- rhombohedral In₄Al₃Sb₇ in R3m, #160: HSE06 cell volume per atom 32.5 Å³ per atom
- monoclinic MgCd₂Zn₃Te₆ in Cm, #8, (010)-plane biaxial strain: -2.25%: PBEsol me* 0.10 m₀
- orthorhombic GaSCl in Amm2, #38: HSE06+D3 me* 0.33 m₀
- tetragonal AuBGeS₄ in I4̄, #82: PBEsol elastic stiffness c13 58.07 GPa, elastic stiffness c33 93.13 GPa, elastic stiffness c44 24.33 GPa, polycrystalline Poisson's ratio ν (Hill average) 0.339, longitudinal wave velocity of the polycrystalline aggregate 4.275 km/s, transverse sound velocity vt of the polycrystalline aggregate 2.112 km/s